DFT results

[HSE06 ΔSCF on r2SCAN geometries] sphalerite-type CdTe, Zn_Cd, charge 0, atom: Cd with 4 Te at 2.84 to 2.85 Å, 4.6 Å from the defect (remark: such values missed their lab check, which had only other elements): core-level Cd 3d binding-energy shift (relative to the perfect crystal) = 0.01 eV